formula & symmetry & system & functional & remark & A$_{iso}$(¹⁷⁷Hf) [MHz] & ¹⁷⁷Hf anisotropic hyperfine parameter b (A∥ = a + 2b) [MHz] \\
\hline
monoclinic HfO$_2$ & P2$_1$/c, no. 14 & oxygen-site fluorine adjacent to hafnium-site barium, charge 0, spin 1/2, on the O site with 3 Hf at a mean 2.08 Å, about C1 symmetry, nucleus: Hf with 7 O at 1.98 to 2.36 Å, 2.27 Å from the atom with the most spin & DD-PBE0 on HSE06 geometries & this charge is never the stable one; the isotropic part lacks core polarization & -20.0 & -0.60 \\